First-principles data

| compound | case | method | remark | result |
|---|---|---|---|---|
| *CO2 → *CO + *O on Mo(110) predosed with oxygen to 10.7 atoms nm⁻² | cell cross-section 1.12 nm^2 | r2SCAN+rVV10//rev-vdW-DF2 | not checked against measurements; the layer has a lower arrangement that the search missed | reaction energy (each species adsorbed separately) -1.88 eV |
| the reaction Ti(CH3CH(CH3)O)3* → Ti(CH3CH(CH3)O)2* + CH3CH(CH3)O* on Si-terminated C54-TiSi2(111) | - | rev-vdW-DF2 | this method puts whole depositions too far uphill | reaction energy (each species adsorbed separately) 0.46 eV |
| AlN(0001) with every outermost Al atom capped, 75% by NH2 and 25% by NH3 | reaction Mo(cht)(CO)3 → Mo(cht)(CO)2* + CO (Mo(cht)(CO)3 = tricarbonyl(cycloheptatriene)molybdenum), simulation cell cross-section 1.00 nm² | optB88-vdW//r2SCAN+rVV10 | not checked against measurements; the polar slab has an unscreened field | reaction energy (from the separated reactants to the adsorbed products) 0.45 eV; reaction energy (from the separated reactants to the separated products) 0.72 eV; desorption energy of the gaseous product 0.27 eV |
| Langmuir–Hinshelwood step cyclo[CH(O)CHCHCHCHCH](a) + O(a) → cyclo[CCHCH(O)CHCHCH](a) + OH(a) over Ir(111) | - | rev-vdW-DF2 | not checked against measurements | reaction energy (each species adsorbed separately) 0.80 eV |
| Rh(111) (clean surface) | reaction aniline → NHPh* + H* (by N-H scission), simulation cell cross-section 0.99 nm² | RPBE//r2SCAN+rVV10 | not checked against measurements; its electronic state is in doubt; r2SCAN+rVV10's magnetism here may be an artefact | reaction energy (from the separated reactants to the adsorbed products, with the surface annealed) -0.26 eV |
| Ru(0001) (clean surface) | reaction [C2H5O]* + Hf(MeCp)2Me(OMe) → Me* + [C2H5O]Hf(MeCp)2(OMe) (Hf(MeCp)2Me(OMe) = methoxo(methyl)bis(methylcyclopentadienyl)hafnium) at a full inhibitor layer of ethanol (bound by EtOH → C2H5O* + ½ H2; 5.7 per nm²), simulation cell cross-section 1.57 nm² | rev-vdW-DF2//r2SCAN+rVV10 | not checked against measurements | reaction energy (from the separated reactants to the adsorbed products) -0.17 eV |
| amorphous TiO2 with 4.1 OH per 100 Å² of surface | reaction [C4H9S]* + HfCl4 → Cl* + [C4H9S]HfCl3 at a full inhibitor layer of butanethiol (bound by BuSH + OH* → C4H9S* + H2O; 2.7 per nm²), simulation cell cross-section 1.46 nm² | ωB97M-V//r2SCAN+rVV10 | not checked against measurements; one patch of a glass that a learned potential made | reaction energy (from the separated reactants to the separated products) 0.57 eV |
| MoO(OH)N_ads + H_ads → MoON_ads + H2O_ads on Mo2N(001) (β phase, Mo/N-terminated) | - | optB88-vdW//rev-vdW-DF2 | this method puts whole depositions too far uphill | reaction energy (each species adsorbed separately) 1.34 eV |